DFT results

MACE-MPA-0 (machine-learned potential) predicts that a tantalum substitutional on zirconium in Sc<sub>2</sub>ZrAl<sub>6</sub> (P6/mmm, hexagonal) (sublattice concentration 1/6) has a substitution energy of 1.4 eV.
r²SCAN+rVV10 gives a platinum substitutional on boron in cubic BAs (sublattice concentration 1/27) (remark: doubtful: it includes the strain energy of another functional's geometry) a substitution energy of 2.5 eV.
rMS-RPBEl gives a rubidium substitutional on barium in BaTeSe<sub>2</sub> (P4mm, tetragonal) (sublattice concentration 1/8) (remark: doubtful: it includes the strain energy of another functional's geometry) a substitution energy of 2.2 eV.
DFT (LDA) predicts that Br substituting for C in 2H-SiC (P63mc) (1 in 36) (remark: doubtful: it includes the strain energy of another functional's geometry) has a substitution energy of 7.2 eV.
DFT-PBEsol predicts that Ba substituting for Rb in Rb2LiInF6 (Fm-3m) (1 in 8) has a substitution energy of -0.8 eV.
DFT-PBEsol gives a lead substitutional on antimony in Heusler MgNi<sub>2</sub>Sb (sublattice concentration 1/8) a substitution energy of 0.8 eV.
DFT-HSE06 gives a sulfur substitutional on oxygen in SrCu<sub>2</sub>O<sub>4</sub> (I4<sub>1</sub>/a, tetragonal) (sublattice concentration 1/16) a substitution energy of 2.1 eV.
DFT-r2SCAN gives As substituting for Ge in Sc4Ru7Ge6 (Im-3m) (1 in 12) a substitution energy of -0.7 eV.
DFT-PBEsol gives a scandium substitutional on lanthanum in LiLa<sub>2</sub>FeO<sub>6</sub> (R-3, rhombohedral) (sublattice concentration 1/8) (remark: not the ground state) a substitution energy of 1.3 eV.
r²SCAN+rVV10 gives a magnesium substitutional on silicon in CuSiO<sub>3</sub> (Pmma, orthorhombic) (sublattice concentration 1/8) (remark: not the ground state) a substitution energy of 3.6 eV.
DFT (LDA) gives Ca substituting for Mo in MoAs2 (C2/m) (1 in 12) (remark: doubtful: it includes the strain energy of another functional's geometry) a substitution energy of 0.5 eV.
vdW-DF2 gives a platinum substitutional on silicon in chalcopyrite MgSiAs<sub>2</sub> (I-42d, tetragonal) (sublattice concentration 1/16) a substitution energy of 1.1 eV.